* ordered TaAs$_{0.4}$P$_{0.6}$ (P-6m2, no. 187): DFT-LDA DOS within ~0.2 eV of E$_F$ 0.145 states/eV per atom
* VGa (Cmcm, no. 63): DFT (PBEsol) DOS within ~0.2 eV of E$_F$ 0.588 states/eV per atom, average electron speed at the Fermi level 2.895 10⁵ m/s
* InAl$_2$PAs$_2$ (Immm, no. 71): DFT (PBEsol) DOS within ~0.2 eV of E$_F$ 0.372 states/eV per atom
* cubic BaFeO3 (Pm-3m): r²SCAN+SOC DOS within ~0.2 eV of E$_F$ 0.138 states/eV per atom, largest atomic spin magnetic moment 3.450 μ_B, maximum absolute local orbital moment 0.015 μ_B
* NbRuNiAl (I-4m2, no. 119): DFT-LDA DOS within ~0.2 eV of E$_F$ 0.692 states/eV per atom, average electron speed at the Fermi level 2.382 10⁵ m/s
* PtNi$_2$Al$_3$ (P4/mmm, no. 123): HSEsol DOS within ~0.2 eV of E$_F$ 0.297 states/eV per atom
* Hf$_5$Cd (P4/mmm, no. 123), +2% uniaxial strain along [100], other dimensions held: TM DOS within ~0.2 eV of E$_F$ 1.146 states/eV per atom, strain energy per atom 4.598 meV per atom, σ$_{uniaxial}$ (tensile > 0) 3.517 GPa
* ZrTaSe$_2$Te$_2$ (P3m1, no. 156): hybrid DFT (HSE06) DOS within ~0.2 eV of E$_F$ 0.414 states/eV per atom
* Cd$_2$SnPbGe$_2$P$_2$As$_2$ (P1, no. 1), -1.6% biaxial strain in the (100) plane: rVV10 DOS within ~0.2 eV of E$_F$ 0.106 states/eV per atom
* Zr$_4$GeC$_2$S (P-6m2, no. 187): DFT (PBEsol) DOS within ~0.2 eV of E$_F$ 0.338 states/eV per atom, Hill shear modulus 107.7 GPa, VRH-averaged elastic modulus E 265.5 GPa, elastic stiffness constant C$_{11}$ 288.1 GPa, elastic stiffness constant C$_{12}$ 94.98 GPa, elastic stiffness constant C$_{13}$ 107.0 GPa
* niobium gallium carbide MAX phase (P6$_3$/mmc, no. 194), -1.5% biaxial strain in the (0001) plane: mBEEF DOS within ~0.2 eV of E$_F$ 0.403 states/eV per atom, strain energy per atom 5.520 meV per atom, mean in-plane stress σ$_∥$ (positive = tensile) -4.206 GPa
* CaTaIr (P4/nmm), on the lattice of CaHfIr: DFT (PBEsol) DOS within ~0.2 eV of E$_F$ 0.656 states/eV per atom, direction-averaged Drude plasma frequency 3.885 eV, unscreened plasma energy in the basal plane 4.569 eV, Drude plasma frequency for light polarized along c 1.876 eV, bulk resistivity × MFP, directional mean 15.97 10⁻¹⁶ Ω m², basal-plane ρλ 11.50 10⁻¹⁶ Ω m²
* YIr (P6$_3$/mmc, no. 194): DFT (r2SCAN) (remark: doubtful) DOS within ~0.2 eV of E$_F$ 0.961 states/eV per atom
* ScZrAg$_4$Ga$_2$ (P-6m2, no. 187), on the lattice of ScZrPd4Ga2: r²SCAN+SOC DOS within ~0.2 eV of E$_F$ 0.426 states/eV per atom
* Ti$_4$PdAg (Cmmm, no. 65): HISS+SOC DOS within ~0.2 eV of E$_F$ 0.382 states/eV per atom
* Sc$_2$HfN$_3$ (Immm, no. 71): rMS-RPBEl DOS within ~0.2 eV of E$_F$ 0.174 states/eV per atom
* MnP-type platinum monogermanide, +1.5% biaxial strain in the (100) plane, other dimensions held: HSE12s+SOC DOS within ~0.2 eV of E$_F$ 0.208 states/eV per atom, strain energy per atom 8.059 meV per atom, mean in-plane stress σ$_∥$ (positive = tensile) 5.104 GPa
* Sc$_2$Te (I4/mmm, no. 139), +3% biaxial strain in the (001) plane, other dimensions held: DFT (r2SCAN) DOS within ~0.2 eV of E$_F$ 1.023 states/eV per atom, strain energy per atom 20.24 meV per atom, mean in-plane stress σ$_∥$ (positive = tensile) 4.359 GPa
* ZnLaYAl (F-43m): LAK DOS within ~0.2 eV of E$_F$ 0.625 states/eV per atom, average electron speed at the Fermi level 3.907 10⁵ m/s
* HfNbBN (R3m, no. 160), on the lattice of HfNbCN: HSE12 DOS within ~0.2 eV of E$_F$ 0.264 states/eV per atom, average electron speed at the Fermi level 7.612 10⁵ m/s
* La$_2$Ni$_3$P$_4$ (P-4m2, no. 115): DFT (PBEsol) DOS within ~0.2 eV of E$_F$ 0.398 states/eV per atom, Hill shear modulus 80.36 GPa, VRH-averaged elastic modulus E 201.0 GPa, elastic stiffness constant C$_{11}$ 237.4 GPa, elastic stiffness constant C$_{12}$ 86.37 GPa, elastic stiffness constant C$_{13}$ 90.52 GPa
* V$_5$Pd (Cmmm, no. 65), -2.25% uniaxial strain along [001], other dimensions held: DFT (PBEsol) DOS within ~0.2 eV of E$_F$ 0.850 states/eV per atom, strain energy per atom 6.476 meV per atom, σ$_{uniaxial}$ (tensile > 0) -7.516 GPa
* Ge$_4$PbC$_3$ (P3m1, no. 156): GFN1-xTB (tight binding) DOS within ~0.2 eV of E$_F$ 0.146 states/eV per atom, Hill shear modulus 42.34 GPa, VRH-averaged elastic modulus E 111.5 GPa, elastic stiffness constant C$_{11}$ 152.1 GPa, elastic stiffness constant C$_{12}$ 78.67 GPa, elastic stiffness constant C$_{13}$ 52.89 GPa
* hexagonal WC (P-6m2): DFT (PBEsol) DOS within ~0.2 eV of E$_F$ 0.146 states/eV per atom